crystal; space group; case; theory; avg. in-plane stress (+ = tension) [GPa]
AgCu₈; I4/mmm; +1.6% (001) biaxial strain; DFT-r2SCAN; 1.589